According to r²SCAN+rVV10, the reaction O-MoCl4* + GeH4 → O-MoHCl3* + GeH3Cl (ligand swap with a co-reactant; following O-H* + MoCl5 → O-MoCl4* + HCl; the grafted Mo is bonded to one O of the surface) on silanol-terminated SiO₂(101) in the α-cristobalite structure, αOH = 4.9 OH/nm² (single silanols only) (1.63 nm² cell) has a d(Mo-H) of the new bond, product of 1.66 Å.

At the r²SCAN+rVV10 level, the reaction MoCl4* + H2 → MoHCl3* + HCl on wurtzite CoO(0001) with 5.7 bridging OH per nm² (a model of cobalt's native oxide), carrying the product of MoCl5 → MoCl4* + Cl* (1.40 nm² cell) (remark: other bonds change too; the precursor's own reaction is doubtful) shows a d(Mo–H) of the new bond in the product of 1.69 Å.

According to r²SCAN+rVV10, the reaction MoCl4* + H2 → MoHCl3* + HCl on amorphous TiO₂ with 4.1 OH/nm², functionalized by O-H* + MoCl₅ → O-MoCl₄* + HCl (1.46 nm² cell) (remark: one patch of a glass that a learned potential made) has a d(Mo–H) of the new bond in the product of 1.66 Å.